Computed values

When Sr3Au4Si4 (space group Immm) is calculated with r2SCAN meta-GGA, the calculated density is 7.89 g/cm³, the formation energy ΔEcp relative to the most competing phases is 22 meV/atom, the atomization energy per atom is 4.05 eV atom⁻¹ and the N(EF) is 0.43 per eV per atom.
We ran LDA against the same mixture relaxed again on In6WO12 (space group R-3) (compare: mixture) and found that its ΔE_LDA vs. competing-phase mixture is -20 meV/atom.
Experiment gives CdGeP2 (I-42d) an electronic permittivity of 9.85 (chalcopyrite). We ran r2SCAN with independent particles and HSE06's gap on chalcopyrite CdGeP2 (space group I-42d) and found that its spread in the absorption edge across light polarizations is 0.22 eV and its ε∞ (IPA) is 10.05.
We ran r2SCAN meta-GGA on CoRuF₆ (space group R-3) and found that its heat of formation is -2.10 eV atom⁻¹.